When orthorhombic Ta2Zr3 (Fmmm) is calculated with r²SCAN, the density of states within about 0.2 eV of the Fermi level is 1.524 states/eV per atom.